First-principles data

arsenopyrite-type RuSbTe(001) slab, 6.1 Å thick / DFT (LDA) / electron affinity: 4.87 eV
CaCdBr4 (P2/m), sheet, 3 layers / DFT (LDA) / electron affinity: 4.56 eV